First-principles data

| crystal | space group | case | lab value | functional | remark | result |
|---|---|---|---|---|---|---|
| SrSbO$_2$Cl(010) surface | P2$_1$/m, No. 11 | 8.3 Å film | - | DFT-PBEsol | - | surface energy 0.4 J/m² |
| ordered Sc$_{1.5}$Al$_{1.5}$NO$_3$ | C2/m, No. 12 | tin replacing scandium (4-fold site), 1 in 6 | - | TASK | - | net spin moment of the cell 1 μB; largest spin moment on one atom 0.292 μB |
| ordered In$_{0.5}$Ga$_{0.5}$P(010) surface | Cm, No. 8 | 6.0 Å film | bulk In0.5Ga0.5P (alloy, F-43m): band gap 1.9 eV (298 K, direct, random alloy (disordered Ga/In)) | DFT-HSE06 | - | calculated band gap 1.2 eV |
| Ni5GaSe8 | I-4m2 | P substituting for Se (next to 1 Ga and 3 Ni), 1 in 16 | - | DFT-HSE06 | - | substitution energy 0.2 eV |
| Nb$_2$MoVS$_8$ | Imm2, No. 44 | bismuth replacing sulfur (site 1 of 4), 1 in 16 | - | r²SCAN+D3(BJ) | - | lattice constant a 3.254 Å; lattice constant b 24.72 Å; lattice constant c 5.649 Å; mean distance from the doped site to its 3 nearest neighbours 2.971 Å; change in volume per atom 2.049 % |
| Ti2PtNiAl2 | P-6m2 | (11-20) surface, 6.5 Å film | - | DFT-r2SCAN | - | surface energy 2.1 J/m² |
| Fe$_4$Co$_3$Pd | I4/mmm, No. 139 | - | - | PET-OMat-S (machine-learned potential) | - | elastic constant C44 103.1 GPa; Poisson's ratio (Hill average) 0.348; longitudinal speed of sound in a polycrystal 5.384 km/s; transverse speed of sound in a polycrystal 2.599 km/s; elastic Debye temperature 378.3 K |
| ZrTiSn2S8 | P2/m | Sb substituting for S (next to 2 Sn and 1 Zr), 1 in 16 | - | r²SCAN+D3(BJ) | - | density of states within about 0.4 eV of the Fermi level 0.238 states/eV per atom |
| ZrAgCu | P$\bar{6}$m2, No. 187 | neutral zirconium-site vacancy, 36-atom cell, from the pure elements | - | DFT-r2SCAN | - | defect formation energy 2.3 eV |
| TaTiNb2Zn12 | I4/mmm | - | - | r²SCAN+rVV10 | - | energy of formation -0.2 eV per atom |
| AgZnPS$_4$(100) surface | I$\bar{4}$, No. 82 | 5.7 Å film | - | DFT-PBEsol | - | surface energy 0.3 J/m² |
| Ca$_2$RhAgN | P4/mmm, No. 123 | cadmium replacing calcium, 1 in 12 | - | r²SCAN+D3(BJ)-ATM | - | density of states within about 0.4 eV of the Fermi level 0.358 states/eV per atom |
| YPtAu$_2$ | I$\bar{4}$m2, No. 119 | neutral platinum-on-gold antisite (site 1 of 2), 36-atom cell | - | r²SCAN+SOC | - | density of states within about 0.4 eV of the Fermi level 0.315 states/eV per atom |
| Hf$_9$In$_2$Al | P4/mmm, No. 123 | neutral aluminum-on-indium antisite, 24-atom cell | - | DFT-r2SCAN | - | mean outward shift of the defect site's first shell of neighbours -0.029 Å; largest shift of a host atom 0.045 Å |
| GdCoB$_2$ | Cc, No. 9 | - | - | PET-OMat-S (machine-learned potential) | - | energy of formation -0.3 eV per atom |
| Sc$_4$CSb$_2$ | I4/mmm, No. 139 | tin replacing antimony, 1 in 10 | - | DFT-r2SCAN | - | lattice constant a 4.453 Å; lattice constant c 14.80 Å; mean distance from the doped site to its 9 nearest neighbours 3.090 Å; change in volume per atom 0.128 % |
| Lu$_5$Ge$_3$O | P6$_3$/mcm, No. 193 | neutral germanium-site vacancy, 36-atom cell, from the pure elements | - | DFT-PBEsol | - | defect formation energy 3.6 eV |
| Sr$_5$Mg | P$\bar{6}$2m, No. 189 | - | - | DFT-PBEsol | - | energy of formation 0.0 eV per atom |
| SrRu$_2$O$_6$ | P$\bar{3}$1m, No. 162 | selenium replacing oxygen, 1 in 18 | - | DFT-PBEsol | - | calculated gap between filled and empty levels 0.000 eV |
| Mg2Ir5ZnB2 | #127 | substitutional Pt on the Ir site (PtIr) (14-fold site), 1 out of 20 | - | DFT-HSE06 | doubtful: it includes the strain energy of another functional's geometry | substitution energy -0.5 eV |
| stannite Cu$_2$CdGeSe$_4$ | I$\bar{4}$2m, No. 121 | antimony replacing germanium, 1 in 4 | undoped Cu2CdGeSe4 (α, stannite type, I-42m): band gap 1.29 eV | DFT-HSE06 | - | calculated widest gap near the Fermi level 0.249 eV; calculated gap between filled and empty levels 0.000 eV |
| AgCu$_6$In | P$\bar{6}$m2, No. 187 | neutral interstitial hydrogen atom, 24-atom cell, from the pure elements | - | DFT-PBEsol | - | defect formation energy 0.2 eV |
| AuAg$_4$(110) surface | I4/m, No. 87 | 9.1 Å film | - | WC | - | work function 4.3 eV |
| PdAuAg(100) surface | C2, No. 5 | 4.6 Å film | - | PET-MAD-S 1.6 (machine-learned potential) | - | surface energy 1.1 J/m² |